DFT results

Crystal & Symmetry & Case & Functional & Remark & Result \\
\hline
Sr4AuZn3 & No. 25 & neutral Xe interstitial (Xe_i), 32-atom cell & DFT (r2SCAN) & - & max. displacement of host atoms 3.907 Å \\
Sr2AgZn4Ga3 & No. 21 & Hg atom occupying a Ga lattice site (Hg_Ga) (5-fold site), 1 in 9 & DFT (PBEsol) & - & electronic density of states near the Fermi level (within about 0.4 eV) 0.420 states/eV per atom \\
FeTi2O5 & No. 2 & neutral Ti monovacancy (V_Ti), 32-atom cell & DFT (r2SCAN) & doubtful: two programs disagree under PBEsol & net spin magnetization integrated over the cell 0.000 Bohr magnetons \\
Y8GeAs3Te4 & No. 166 & - & DFT-LDA & - & electronic density of states near the Fermi level (within about 0.4 eV) 0.339 states/eV per atom \\
inverse perovskite Sr3NSb & - & - & DFT (PBEsol) & - & Hill shear modulus 41.29 GPa; E_VRH 97.31 GPa; C11 111.1 GPa; C12 20.08 GPa; C44 38.69 GPa; Poisson's ratio from the Hill-averaged bulk and shear moduli 0.178 \\
TiCo2Ni3Al4 & No. 99 & Zn atom occupying an Al lattice site (Zn_Al) (site 2 of 4), 25% Zn & DFT (r2SCAN) & - & a-axis lattice constant 2.825 Å; c lattice constant 14.83 Å; ⟨d⟩ from the doped site to its 8 NNs 2.471 Å; per-atom volume change ΔV/V_0 -0.112 % \\
Ti2CrCo & No. 123 & neutral Co monovacancy (V_Co), 32-atom cell & DFT (r2SCAN) & - & electronic density of states near the Fermi level (within about 0.4 eV) 0.723 states/eV per atom; spin polarization near the Fermi level -38.83 %; net spin magnetization integrated over the cell 10.7 Bohr magnetons; maximum atom-resolved spin moment 2.005 Bohr magnetons \\
TaMoS3Se & R3m & neutral Se-on-S antisite (site 2 of 3), 24-atom cell, from the pure elements & r²SCAN+D3(BJ) & - & formation energy E_f 0.6 eV \\